First-principles data

| Compound | Space group | Functional | Result |
|---|---|---|---|
| Ga4AlP5 | R3m | PET-OMat-S (machine-learned potential) | lowest optical phonon at the zone centre (negative if imaginary) 56.80 cm⁻¹ |
| MgIn2Sb | Cm | PBEsol | lowest optical phonon at the zone centre (negative if imaginary) 47.58 cm⁻¹ |
| MoCoSi | F4̄3m | PBE | lowest optical phonon at the zone centre (negative if imaginary) 260.9 cm⁻¹ |
| ScInGa₂O₆ | P3̄m1 | PBEsol | lowest optical phonon at the zone centre (negative if imaginary) 95.32 cm⁻¹; mean electronic relative permittivity 4.501 |
| FeCo2Pt | C2/m | PET-OMat-S (machine-learned potential) | lowest optical phonon at the zone centre (negative if imaginary) 125.1 cm⁻¹ |
| Mn2Fe2Co | Cm | MEAM (force field) | lowest optical phonon at the zone centre (negative if imaginary) 116.8 cm⁻¹ |
| PbSn₂SSe₂ | P3̄m1 | PBE | lowest optical phonon at the zone centre (negative if imaginary) 28.72 cm⁻¹ |
| Ga₄AlP₂As₃ | R3m | PET-OMat-S+D3(BJ) (machine-learned potential) | lowest optical phonon at the zone centre (negative if imaginary) 44.29 cm⁻¹ |
| In₃Se₂S | Cm | PET-OMat-S+D3(BJ) (machine-learned potential) | lowest optical phonon at the zone centre (negative if imaginary) 35.25 cm⁻¹ |
| NbMo₅ | Cmmm | PET-OMAD-S (machine-learned potential) | lowest optical phonon at the zone centre (negative if imaginary) 141.2 cm⁻¹ |
| Al₄C₂Si | R3̄m | PET-OMAD-S (machine-learned potential) | lowest optical phonon at the zone centre (negative if imaginary) 141.8 cm⁻¹ |
| Hf₂SSe₃ | Pm | MACE-MPA-0+D3(BJ) (machine-learned potential) | lowest optical phonon at the zone centre (negative if imaginary) 54.19 cm⁻¹ |
| Fe₂PtPd | Pmmm | EAM (force field) | lowest optical phonon at the zone centre (negative if imaginary) 81.75 cm⁻¹ |
| L10 NiPd | - | PBE | lowest optical phonon at the zone centre (negative if imaginary) 180.4 cm⁻¹ |
| CdPdO₂ | Pmna | MACE-MPA-0 (machine-learned potential) | lowest optical phonon at the zone centre (negative if imaginary) 38.95 cm⁻¹ |
| ZrTiSi₂ | Pmc2₁ | PBEsol | lowest optical phonon at the zone centre (negative if imaginary) 144.3 cm⁻¹ |
| Ru₂Pt₂NiAl₅ | P4mm | PBE | lowest optical phonon at the zone centre (negative if imaginary) 61.34 cm⁻¹ |
| Pt2CdSn | P-6m2 | PBE | lowest optical phonon at the zone centre (negative if imaginary) 95.35 cm⁻¹ |
| RuCoAl₂ | P4/mmm | SevenNet-0 (machine-learned potential) | lowest optical phonon at the zone centre (negative if imaginary) 117.0 cm⁻¹ |
| MgZr₂TiBi₂ | Immm | PET-OMat-S (machine-learned potential) | lowest optical phonon at the zone centre (negative if imaginary) 50.07 cm⁻¹ |
| WMoN₂ | P3m1 | PBEsol | lowest optical phonon at the zone centre (negative if imaginary) 92.45 cm⁻¹ |
| MgZnSe₂ | P3m1 | PET-OMat-S+D3(BJ) (machine-learned potential) | lowest optical phonon at the zone centre (negative if imaginary) 49.09 cm⁻¹ |
| VMoGe4 | P21/m | PET-OMat-S (machine-learned potential) | lowest optical phonon at the zone centre (negative if imaginary) 95.98 cm⁻¹ |
| Mn₂FeNi | P4mm | MEAM (force field) | lowest optical phonon at the zone centre (negative if imaginary) 111.9 cm⁻¹ |
| SnSi₂CGe₂ | I4̄m2 | PET-OMAD-S (machine-learned potential) | lowest optical phonon at the zone centre (negative if imaginary) 63.45 cm⁻¹ |
| Zn3STe2 | Cm | Stillinger-Weber (force field) | lowest optical phonon at the zone centre (negative if imaginary) 75.98 cm⁻¹ |
| SrZrO₂ | R3m | PBEsol | lowest optical phonon at the zone centre (negative if imaginary) 90.50 cm⁻¹ |
| PtPdSi | P6̄2m | PBEsol | lowest optical phonon at the zone centre (negative if imaginary) 52.47 cm⁻¹ |
| Pt₂GeSi | Pmma | PET-OMat-S (machine-learned potential) | lowest optical phonon at the zone centre (negative if imaginary) 39.61 cm⁻¹ |
| BiSbSeTe₂ | C2/m | PET-MAD-S 1.6+D3(BJ) (machine-learned potential) | lowest optical phonon at the zone centre (negative if imaginary) 37.72 cm⁻¹ |
| Mo₃S₄SeTe | Cm | PET-OMat-S+D3(BJ) (machine-learned potential) | lowest optical phonon at the zone centre (negative if imaginary) 105.1 cm⁻¹ |
| GaAlAsBi | R3m | PET-OMAD-S (machine-learned potential) | lowest optical phonon at the zone centre (negative if imaginary) 45.31 cm⁻¹ |